formula, case, method, remark, result
"amorphous mixed oxide of indium, gallium and zinc in the atomic proportions 3:1:1", "Ga atom (bonded to 4 O at 1.85 to 1.89 Å), pristine structure from quench run 4", LAK on r²SCAN geometries, such values missed their lab check; a learned potential made the glass, C_Q (e²qQ/h) of ⁷¹Ga 27.7 MHz
the gas-phase dissociative electron attachment e⁻ + AlPhCl → AlPh⁻ + Cl, -, ωB97M-V//ωB97X-D3(BJ), not checked against measurements, thermochemical threshold at 0 K 3.35 eV
reaction CH3C(C)CH* + O* → CH3C(C)C* + OH* on the Ru(0001) surface, -, rev-vdW-DF2, -, breaking C-H bond distance at the TS 1.53 Å; d(H–O) at the transition state for the incipient bond 1.27 Å; TS imaginary mode frequency with a frozen slab (absolute value) 1680 cm⁻¹; net Bader charge of the adsorbate at the transition state -1.53 e; ZPVE correction to the forward barrier height -0.17 eV
reaction 3 MoO2I2(g) → Mo(s) + 2 MoOI3(g) + 2 O2(g), -, RPBE//rev-vdW-DF2, "this method missed its lab check, putting depositions too far uphill", reaction energy (electronic) 9.99 eV; Gibbs free energy of reaction at 200 °C and 1 bar partial pressure of each gas 9.13 eV; Gibbs free energy of reaction at 300 °C and 1 bar partial pressure of each gas 8.96 eV; Gibbs free energy of reaction at 400 °C and 1 bar partial pressure of each gas 8.78 eV